Calculated properties

## Au8GeIn2(001) surface [Immm], t_film = 17.7 Å
DFT-r2SCAN results
mean distance to the nearest neighbour: 2.790 Å
distance between the film's outermost nuclei: 15.96 Å
shortest distance between two atoms: 2.626 Å

## Ir2Ni(001) surface [I4/mmm], t_film = 10.8 Å
DFT-r2SCAN results
mean distance to the nearest neighbour: 2.564 Å
distance between the film's outermost nuclei: 8.810 Å
shortest distance between two atoms: 2.539 Å

## Ag2CdSiS3Te [Cm], (010) surface, 3.9 Å film
DFT-HSE06 results
mean distance to the nearest neighbour: 2.350 Å
distance between the film's outermost nuclei: 3.456 Å
shortest distance between two atoms: 2.154 Å

## HgK2Te2(001) surface [C2/m], t_film = 8.4 Å
DFT-PBEsol results
mean distance to the nearest neighbour: 2.971 Å
distance between the film's outermost nuclei: 5.295 Å
shortest distance between two atoms: 2.607 Å

## C2InSbV4(11-20) surface [P-6m2], t_film = 4.6 Å
DFT-r2SCAN results
mean distance to the nearest neighbour: 2.142 Å
distance between the film's outermost nuclei: 3.944 Å
shortest distance between two atoms: 1.911 Å

## BaScSn(100) surface [P4/nmm], t_film = 5.0 Å
DFT-r2SCAN results
mean distance to the nearest neighbour: 3.086 Å
distance between the film's outermost nuclei: 3.254 Å
shortest distance between two atoms: 2.863 Å

## HgTe3Zn2(11-20) surface [P3m1], t_film = 4.4 Å
DFT-r2SCAN results
mean distance to the nearest neighbour: 2.607 Å
distance between the film's outermost nuclei: 3.019 Å
shortest distance between two atoms: 2.568 Å

## Lu2Pt(010) surface [Pnma], t_film = 6.9 Å
DFT-r2SCAN results
mean distance to the nearest neighbour: 2.732 Å
distance between the film's outermost nuclei: 4.966 Å
shortest distance between two atoms: 2.651 Å

## CHf2Ru6(111) surface [Fm-3m], t_film = 9.1 Å
DFT-r2SCAN results
mean distance to the nearest neighbour: 2.183 Å
distance between the film's outermost nuclei: 6.796 Å
shortest distance between two atoms: 2.003 Å

## Hf2TaS4Se2 [C2/m], sheet, 4 layers
r2SCAN+D3(BJ) results
mean distance to the nearest neighbour: 2.526 Å
height between the outermost atoms: 21.46 Å
mean spacing of the layers: 6.064 Å

## CaF6Mn(001) surface [Fm-3m], t_film = 4.0 Å
DFT-HSE06 results
mean distance to the nearest neighbour: 1.860 Å
distance between the film's outermost nuclei: 3.523 Å
shortest distance between two atoms: 1.761 Å

## SZr3(010) surface [Cmcm], t_film = 10.0 Å
DFT-r2SCAN results
mean distance to the nearest neighbour: 2.710 Å
distance between the film's outermost nuclei: 8.646 Å
shortest distance between two atoms: 2.650 Å

## AgAlLaY(110) surface [F-43m], t_film = 10.4 Å
DFT-r2SCAN results
mean distance to the nearest neighbour: 3.083 Å
distance between the film's outermost nuclei: 8.287 Å
shortest distance between two atoms: 3.042 Å

## CaPt2Y, (110) slab, film thickness ~10 Å, plane indexed on the ordered lattice, Cd replacing the outermost Ca atoms
DFT-PBEsol results
mean distance to the nearest neighbour: 2.773 Å
height between the outermost atoms: 8.228 Å
distance from a replaced site to the nearest atom of the rest of the film: 2.757 Å

## FeNi2, (001) slab, ~9 Å thick, outermost Fe replaced by Mn
DFT-PBEsol results
mean distance to the nearest neighbour: 2.414 Å
height between the outermost atoms: 7.275 Å
distance from a replaced site to the nearest atom of the rest of the film: 2.482 Å

## Nb4Pt(100) surface [C2/m], t_film = 13.2 Å
DFT-r2SCAN results
mean distance to the nearest neighbour: 2.720 Å
distance between the film's outermost nuclei: 11.82 Å
shortest distance between two atoms: 2.645 Å

## LaNiSc2(110) surface [P4/mmm], t_film = 4.6 Å
DFT-r2SCAN results
mean distance to the nearest neighbour: 2.604 Å
distance between the film's outermost nuclei: 2.228 Å
shortest distance between two atoms: 2.447 Å

## Y2C electride [R-3m], (11-20) surface, 10.7 Å film
DFT-r2SCAN results
mean distance to the nearest neighbour: 2.341 Å
distance between the film's outermost nuclei: 8.972 Å
shortest distance between two atoms: 2.285 Å

## K3VO4 [I-42m], (100) surface, 13.9 Å film
DFT-HSE06 results
mean distance to the nearest neighbour: 2.057 Å
distance between the film's outermost nuclei: 12.55 Å
shortest distance between two atoms: 1.700 Å

## Cu2Mg4Ni(0001) surface [R-3m], t_film = 7.0 Å
DFT-r2SCAN results
mean distance to the nearest neighbour: 2.572 Å
distance between the film's outermost nuclei: 5.217 Å
shortest distance between two atoms: 2.544 Å

## GaSiZr4(101) surface [P4/mcc], t_film = 4.1 Å
DFT-r2SCAN results
mean distance to the nearest neighbour: 2.771 Å
distance between the film's outermost nuclei: 2.631 Å
shortest distance between two atoms: 2.688 Å

## FeCoPBr [Pmm2], sheet, 2 layers
rev-vdW-DF2 results
mean distance to the nearest neighbour: 2.207 Å
height between the outermost atoms: 7.868 Å
mean spacing of the layers: 5.195 Å

## CoPdNi4 [P3m1], (11-20) surface, 7.6 Å film
DFT-PBEsol results
mean distance to the nearest neighbour: 2.374 Å
distance between the film's outermost nuclei: 6.884 Å
shortest distance between two atoms: 2.303 Å

## vacancy-ordered double perovskite Br6Cs2Te(111) surface [Fm-3m], t_film = 12.6 Å
DFT-HSE06 results
mean distance to the nearest neighbour: 2.959 Å
distance between the film's outermost nuclei: 9.595 Å
shortest distance between two atoms: 2.691 Å

## Cu5Mg4Zn(110) surface [P4/mmm], t_film = 8.7 Å
DFT-r2SCAN results
mean distance to the nearest neighbour: 2.582 Å
distance between the film's outermost nuclei: 7.256 Å
shortest distance between two atoms: 2.472 Å

## Zr2S3Se [Pmn21], sheet, 2 layers
HSE06+D3 results
mean distance to the nearest neighbour: 2.574 Å
height between the outermost atoms: 9.276 Å
mean spacing of the layers: 6.230 Å

## Au2In3(0001) surface [P63/mmc], t_film = 13.2 Å
DFT-r2SCAN results
mean distance to the nearest neighbour: 2.788 Å
distance between the film's outermost nuclei: 11.25 Å
shortest distance between two atoms: 2.741 Å

## MgScY2(110) surface [P4/mmm], t_film = 7.4 Å
DFT-r2SCAN results
mean distance to the nearest neighbour: 3.196 Å
distance between the film's outermost nuclei: 5.243 Å
shortest distance between two atoms: 3.123 Å

## CaPb2Te3 [Immm], (010) surface, 6.4 Å film
DFT-HSE06 results
mean distance to the nearest neighbour: 3.027 Å
distance between the film's outermost nuclei: 3.704 Å
shortest distance between two atoms: 3.006 Å

## AgTe2Zn(110) surface [I-42d], t_film = 4.4 Å
DFT-r2SCAN results
mean distance to the nearest neighbour: 2.584 Å
distance between the film's outermost nuclei: 2.818 Å
shortest distance between two atoms: 2.543 Å

## Rh2CuAl8 [C2/m], (010) surface, 20.4 Å film
DFT-r2SCAN results
mean distance to the nearest neighbour: 2.533 Å
distance between the film's outermost nuclei: 18.06 Å
shortest distance between two atoms: 2.461 Å

## half-Heusler PtSbYb(110) surface, t_film = 6.9 Å
DFT-r2SCAN results
mean distance to the nearest neighbour: 2.742 Å
distance between the film's outermost nuclei: 4.833 Å
shortest distance between two atoms: 2.684 Å